hexagonal ordered Ta0.5Nb0.5C in #187 by GGA-PBE -> electronic DOS in a window of about ±0.4 eV centered on the Fermi energy 0.735 states/eV per atom